First-principles data

[HSE06@PBE] W2SnS4Se2 (Cm), sheet, 1 layer: calculated electronic band gap = 1.0 eV
[DFT-LDA] BaLu2O4 (Fd-3m): calculated maximum bandgap in the neighbourhood of the Fermi energy = 2.695 eV, calculated highest occupied to lowest unoccupied eigenvalue gap = 2.695 eV
[DFT-LDA] CsO (Cmce), (110) slab, 8.0 Å thick film: electron affinity χ = 1.2 eV
[PET-OMat-S (machine-learned potential)] CrMo2N2Ta (P4mm), W-for-Ta substitution, sublattice concentration 1/4: substitution energy = 1.8 eV
[SevenNet-0 (machine-learned potential)] Al3La2Pt4Sn (P-4m2): enthalpy of formation = -1.1 eV per atom
[DFT (r2SCAN)] MnNi3 (P63/mmc), (0001) slab, 6.1 Å thick film: largest single-site spin moment (m_max) = 3.935 μ_B
[DFT-LDA] RhAg2F8 (C2/m), (100) surface, 9.6 Å film: work function = 7.5 eV
[MACE-MPA-0 (machine-learned potential)] Fe4Pt5 (I4/mmm): mean atomic volume = 14 A^3/atom
[DFT (PBEsol)] Ru4Ge3Si3 (C2), neutral Si-on-Ru antisite (site 3 of 5), 40-atom cell: calculated highest occupied to lowest unoccupied eigenvalue gap = 0.000 eV
[MACE-MPA-0 (machine-learned potential)] Al5CuNi2 (R3m): enthalpy of formation = -0.2 eV per atom
[DFT (r2SCAN)] Na5GaGe2 (P21/m), (100) surface, 11.1 Å film: mean nearest-neighbor separation = 2.734 Å, extent of the slab's atomic coordinates along the surface normal = 9.908 Å, minimum interatomic distance = 2.299 Å
[DFT (PBEsol)] Pd6Sb2Si (P31m), Pb-for-Sb substitution, sublattice concentration 1/12: near-Fermi-level density of states (DOS, window half-width ≈ 0.4 eV) = 0.313 states/eV per atom
[hybrid DFT (HSE06)] In2LaPd, (001)-oriented slab, approximately 11 Å thick, with Sn on the outermost In sites: near-Fermi-level density of states (DOS, window half-width ≈ 0.2 eV) = 0.464 states/eV per atom
[hybrid DFT (HSE06)] SnZr2 (Pnma) (remark: doubtful: it includes the strain energy of another functional's geometry): enthalpy of formation = -0.5 eV per atom
[DFT (PBEsol)] CTi2 (I41/amd), Pb-for-Ti substitution, sublattice concentration 1/16: near-Fermi-level density of states (DOS, window half-width ≈ 0.4 eV) = 0.573 states/eV per atom
[vdW-DF-cx] Mo2S5TeW (Cm), freestanding sheet, thickness 1 layer: electron band mass = 0.50 m_0
[vdW-DF2] La2SnZn5 (P21/m), neutral Zn-on-Sn antisite defect, cell size N_atoms = 32: near-Fermi-level density of states (DOS, window half-width ≈ 0.4 eV) = 0.571 states/eV per atom
[hybrid DFT (HSE06)] InRhU (P-62m): near-Fermi-level density of states (DOS, window half-width ≈ 0.2 eV) = 0.649 states/eV per atom, degree of spin polarisation around EF = 11.05 %, largest single-site spin moment (m_max) = 2.075 μ_B
[HSEsol] ZrPtGe (Pnma), (001) surface, 11.5 Å film (remark: doubtful: it includes the strain energy of another functional's geometry): surface formation energy = 2.6 J/m^2
[DFT-LDA] TiNb2Sn (P42/mmc), Zr substituting for Nb, 1 in 16: near-Fermi-level density of states (DOS, window half-width ≈ 0.4 eV) = 1.260 states/eV per atom
[DFT (PBEsol)] ClNa (Immm), Te-for-Cl substitution, +0.75% biaxial strain in the (110) plane, 1/16 doping: unit-cell edge length a = 4.038 Å, unit cell dimension b = 3.997 Å, cell parameter along the c axis = 5.653 Å, mean distance between the dopant and its 6 nearest neighbours = 3.010 Å, relative change in mean atomic volume = 2.854 %
[hybrid DFT (HSE06)] RuSn2 (I4/mcm), Os-for-Ru substitution, sublattice concentration 1/8 (remark: doubtful: it includes the strain energy of another functional's geometry): substitution energy = 1.0 eV
[hybrid DFT (HSE06)] Co4CuFePdPt5 (Pm) (remark: doubtful: the cell isn't fully relaxed): total magnetic moment per atom = 1.2 μ_B/atom
[DFT (PBEsol)] AsIn5P2Sb2 (Imm2), (100) slab, 4.4 Å thick film: calculated electronic band gap = 1.4 eV
[hybrid DFT (HSE06)] Ca2GeN4Si (I-4), Ga-for-Si substitution, sublattice concentration 1/4: calculated maximum bandgap in the neighbourhood of the Fermi energy = 3.787 eV, calculated highest occupied to lowest unoccupied eigenvalue gap = 0.343 eV, net spin magnetisation per cell = 1 μ_B, largest single-site spin moment (m_max) = 0.142 μ_B
[hybrid DFT (HSE06)] Bi2Hf3MnSc3 (P-62m): near-Fermi-level density of states (DOS, window half-width ≈ 0.4 eV) = 0.495 states/eV per atom, degree of spin polarisation around EF = 41.96 %, largest single-site spin moment (m_max) = 3.158 μ_B
[DFT (r2SCAN)] Li4N6Si2Sr3 (C2/m), neutral missing Sr atom (16-fold site), cell size N_atoms = 45: mean outward NN displacement Δr around the defect = -0.046 Å, max. displacement of host atoms = 0.344 Å
[DFT (PBEsol)] AgMgPdZn (Pmmm): calculated electronic band gap = 0.0 eV
[PBEsol+DMFT] TiWSi (Pnma): largest lasting magnetic moment of any d shell in the paramagnetic regime = 0.096 μ_B, maximum equal-time d-shell moment = 1.599 μ_B, mass enhancement m*/m = 1.089
[hybrid DFT (HSE06)] Y3BiC6N12 (R3): calculated electronic band gap = 4.4 eV
[DFT (PBEsol)] Ga4LaNiRh2 (R-3m): frequency of the lowest Γ-point optical mode (negative values denote imaginary frequencies) = 77.32 cm^-1
[DFT (r2SCAN)] Ta2Fe3Ga (P63/mmc), (10-10) surface, 4.2 Å film: total magnetic moment per atom = 1.2 μ_B/atom